First-principles data

Calculations on the point defect Ba_i^× in rhombohedral BaTl2Cr2O8 [R-3m] (26-atom host supercell, chemical potentials taken from the elemental phases) with HSE06 (remark: doubtful: it includes the strain energy of another functional's geometry) yield a formation enthalpy of -0.88 eV.
With r2SCAN+D3(BJ), we obtain for the point defect Kr_i^× in trigonal Sn2S3Se [P3m1] (24-atom host supercell, chemical potentials taken from the elemental phases) a formation enthalpy of 2.84 eV.
Calculations on the point defect Mo_Si^× (next to 1 Mo, 5 Si and 4 Zr) in orthorhombic Zr2MoSi6 [C222] (36-atom host supercell, chemical potentials taken from the elemental phases) with r2SCAN yield a formation enthalpy of 2.35 eV.
With PBEsol, we obtain for the point defect Ar_i^× in cubic ScIrBi [F-43m] (24-atom host supercell, chemical potentials taken from the elemental phases) a formation enthalpy of 3.94 eV.
Calculations on the point defect V_In^× in monoclinic InAl5As6 [C2] (48-atom host supercell, chemical potentials taken from the elemental phases) with LDA (remark: doubtful: it includes the strain energy of another functional's geometry) yield a formation enthalpy of 4.06 eV.
With PET-OMat-S (machine-learned potential), we obtain for the point defect As_i^× in tetragonal In2Al3PAs4 [I-4m2] (30-atom host supercell, chemical potentials taken from the elemental phases) a formation enthalpy of 2.48 eV.
Calculations on the point defect Ga_Ir^× in orthorhombic ZrIrGa2 [Cmcm] (32-atom host supercell, chemical potentials taken from the elemental phases) with r2SCAN+SOC (remark: doubtful) yield a formation enthalpy of 1.03 eV.
With HSE06, we obtain for the point defect V_Au^× in tetragonal AuGa2Se4 [P-42m] (28-atom host supercell, chemical potentials taken from the elemental phases) (remark: doubtful: it includes the strain energy of another functional's geometry) a formation enthalpy of -1.16 eV.
Calculations on the point defect C_i^× in tetragonal HfPd14Al [P4/mmm] (32-atom host supercell, chemical potentials taken from the elemental phases) with MS-B86bl (remark: doubtful: it includes the strain energy of another functional's geometry) yield a formation enthalpy of 0.69 eV.
Calculations on a neutral Be vacancy (14-fold site) in Be12Mo [I4/mmm] (52-atom cell, Mo-rich) with PBEsol yield a formation enthalpy of 1.35 eV.
With MS-B86bl, we obtain for a neutral Si-on-Ni antisite in IrNiSi [P4/nmm] (24-atom cell, from the pure elements) (remark: doubtful: it includes the strain energy of another functional's geometry) a formation enthalpy of 0.04 eV.
With r2SCAN, we obtain for the point defect V_O^× in hexagonal Sc3GaO [P6_3/mmc] (30-atom host supercell, chemical potentials taken from the elemental phases) a formation enthalpy of 6.51 eV.
Calculations on the point defect La_Al^× (site 1 of 3) in tetragonal La2Ag3CuAl4 [P-4m2] (40-atom host supercell, chemical potentials taken from the elemental phases) with vdW-DF (remark: doubtful: it includes the strain energy of another functional's geometry) yield a formation enthalpy of 1.68 eV.
With r2SCAN, we obtain for the point defect Al_i^× in orthorhombic CaAl2Se4 [Cccm] (28-atom host supercell, chemical potentials taken from the elemental phases) a formation enthalpy of 2.89 eV.
Calculations on the point defect V_Cs^× (16-fold site) in rhombohedral Cs4BeP2 [R-3m] (28-atom host supercell, chemical potentials taken from the elemental phases) with LAK (remark: doubtful: it includes the strain energy of another functional's geometry) yield a formation enthalpy of 1.62 eV.
With r2SCAN+D3(BJ), we obtain for the point defect V_Nb^× (site 2 of 4) in cubic Nb15Ru [Pm-3m] (32-atom simulation cell, Nb-rich chemical potentials) a formation enthalpy of 2.42 eV.
Calculations on the point defect Cr_Hf^× (site 2 of 2) in monoclinic HfMo2CrN4 [Pm] (32-atom host supercell, chemical potentials taken from the elemental phases) with MACE-MPA-0 (machine-learned potential) yield a formation enthalpy of 1.15 eV.
Calculations on the point defect V_Se^× in rhombohedral Pb7S5Se2 [R-3m] (42-atom host supercell, chemical potentials taken from the elemental phases) with r2SCAN yield a formation enthalpy of 2.49 eV.
With LDA, we obtain for the point defect Mn_Au^× (site 3 of 5) in tetragonal MnAu12Ag3 [P4/mmm] (32-atom host supercell, chemical potentials taken from the elemental phases) (remark: doubtful: it includes the strain energy of another functional's geometry) a formation enthalpy of 0.72 eV.
Calculations on the point defect Au_Nb^× (site 2 of 3) in tetragonal Nb7Au [P4/mmm] (32-atom simulation cell, Au-rich chemical potentials) with PET-OMat-S (machine-learned potential) yield a formation enthalpy of 0.10 eV.
With r2SCAN+rVV10, we obtain for the point defect V_Ta^× in orthorhombic TaMoIr2Co4 [Amm2] (32-atom host supercell, chemical potentials taken from the elemental phases) (remark: doubtful: it includes the strain energy of another functional's geometry) a formation enthalpy of 3.84 eV.
With r2SCAN+rVV10, we obtain for the point defect V_Au^× in tetragonal Ni2AuGa [P4/mmm] (32-atom host supercell, chemical potentials taken from the elemental phases) a formation enthalpy of 1.72 eV.
With MS0, we obtain for a neutral I vacancy (site 2 of 2) in Na2LaTlI6 [R3] (30-atom cell, from the pure elements) (remark: doubtful: it includes the strain energy of another functional's geometry) a formation enthalpy of 3.16 eV.
Calculations on a neutral B-on-As antisite in Nb5B2As [Fmmm] (32-atom cell, from the pure elements) with HSE06 (remark: doubtful: it includes the strain energy of another functional's geometry) yield a formation enthalpy of 1.78 eV.